reaction cyclo[C(C)CCHCHCH]* → cyclo[CCCHCHCH]* + C* on Al/Ni-terminated NiAl(110) by harmonic transition-state theory on r2SCAN+rVV10//rev-vdW-DF2 (remark: the same calculation in rev-vdW-DF2 missed its lab check on barriers) => log10 k_f(200 °C) in s⁻¹ 4.1, log10 k_f(300 °C) in s⁻¹ 5.7, log10 k_f(400 °C) in s⁻¹ 6.8, log10(k_rev/s⁻¹) at 300 °C, per site at unit coverages 5.8